Computed values

formula  case  functional  remark  C_Q(⁷¹Ga) [MHz]
amorphous 2:1:1 indium-gallium-zinc oxide  Ga atom (bonded to 4 O at 1.83 to 1.88 Å), quenched sample no. 6, free of defects  LAK on r2SCAN geometries  such values missed their lab check; a learned potential made the glass  18.8